Computed values

Crystal, Symmetry, Case, Functional, Remark, Result
Rh atom dissolved interstitially in amorphous SiBCN with 8% H content, -, "charge +1, Fermi level at mid-gap, mean over cells' lowest sites", r²SCAN, not checked against measurements; the glass is a bond-switching model; the guest binds to a flaw of the glass in some cells; charge or spin leaves the guest in some cells; an electronic state is unsure; the glass settled further in some cells, solution energy (against bulk Rh) 0.16 eV; solution energy (against a free Rh atom) -5.24 eV
an extra Sr atom in amorphous SiBCN with 8% H, -, "charge +2, Fermi level at mid-gap, mean over cells' lowest sites", r²SCAN+rVV10 on r²SCAN geometries, not checked against measurements; the glass is a bond-switching model; the guest binds to a flaw of the glass in some cells; the glass settled further in some cells, solution energy (against bulk Sr) -1.98 eV; solution energy (against a free Sr atom) -3.95 eV
TaSi₂, "P6₂22, hexagonal", point defect Sc_Ta, optB86b-vdW on r²SCAN geometries, not checked against measurements, solution energy (against bulk Sc and bulk Ta) -0.03 eV
MoP, "P6̄m2, hexagonal", "point defect Ni_Mo, rich limits set by the pure elements or spontaneous vacancies, ignoring other compounds", optB86b-vdW on r²SCAN geometries, not checked against measurements, "solution energy (Mo-rich, Ni from bulk Ni) 1.52 eV; solution energy (P-rich, Ni from bulk Ni) 0.15 eV"